Computed values

| crystal | symmetry | case | method | remark | result | expt. |
|---|---|---|---|---|---|---|
| SnGeS$_{2}$ | P4/mmm | - | SevenNet-l3i5 (machine-learned potential) | - | formation energy per atom -0.28 eV/atom | - |
| VS$_{3}$ | P$\bar{1}$ | under +3% shear between [100] and [010] | PBEsol+DMFT | - | largest persistent d-electron local moment in the paramagnet 1.017 Bohr magnetons; largest equal-time local magnetic moment of any d shell 1.929 Bohr magnetons; quasi-particle mass in units of the bare band mass 3.178 | - |
| Co$_{3}$Ni$_{2}$Cu | P3m1 | - | r2SCAN | doubtful: it includes the strain energy of another functional's geometry | formation energy per atom 0.03 eV/atom | - |
| LaOs2Hg2C | P4/mmm | - | PBEsol | - | formation energy per atom 0.12 eV/atom | - |
| Sr$_{6}$AgIn | I4/mmm | -1.5% uniaxial deformation along [110] | r2SCAN | - | N(E) within ~0.2 eV of E$_{F}$ 0.967 states/eV per atom; E$_{strain}$ 0.794 meV per atom; longitudinal stress in uniaxial tension (+) or compression (−) -0.352 GPa | - |
| SrMg$_{5}$ | P6/mmm | - | r2SCAN | - | lowest ω$_{opt}$(Γ) (< 0 if imaginary) 74.03 cm^-1 | - |
| AlNi | C2/m | ε$_{biax}$ = +3% in the (001) plane, all other strains zero | MS-B86bl | - | computed electronic band gap 0.00 eV | unstrained AlNi (CsCl structure, Pm-3m): band gap = 0 eV (metallic, no gap) |
| BaPbHgO$_{2}$Cl$_{2}$ | Cm | - | DD-RSH-CAM | - | computed electronic band gap 5.14 eV | - |
| In2AlSbAs2 | P-3m1 | - | r2SCAN | - | N(E) within ~0.2 eV of E$_{F}$ 0.410 states/eV per atom | - |
| Hf$_{2}$ZrMoSe$_{8}$ | C2/m | - | BEEF-vdW | - | N(E) within ~0.4 eV of E$_{F}$ 0.390 states/eV per atom; spin polarisation near the Fermi level 32.99 %; maximum atom-resolved spin moment 1.271 Bohr magnetons | - |
| Ca$_{2}$CdPSb | Cmc2$_{1}$ | uniaxial [100] strain of +1%, laterally clamped | r2SCAN | doubtful | electron band mass 0.20 m_0 | - |
| Nb$_{2}$AlC MAX phase | P6$_{3}$/mmc | - | PBEsol+DMFT | - | largest persistent d-electron local moment in the paramagnet 0.038 Bohr magnetons; largest equal-time local magnetic moment of any d shell 1.695 Bohr magnetons; quasi-particle mass in units of the bare band mass 1.080 | - |